Simulation summary

At the r²SCAN+rVV10 level, amorphous Hf51Al20Y15La14 oxide (remark: a learned potential made the glass; this method failed its lab check; its conductivities tend to be low) shows a thermal conductivity (Allen-Feldman, 600 K) of 0.931 W/(m K).
At the DFT-HSE06 level, a substitutional cobalt impurity at the aluminum site in melt-quenched amorphous Zr$_{0.1818}$Al$_{0.1818}$O$_{0.6364}$ (remark: this method missed its lab check; a learned potential made the glass; only 3 of 6 sites gave a value) shows a 1σ site-to-site variation in the vertical trap level above E$_{V}$, charge state change 0 to +1 of 0.28 eV.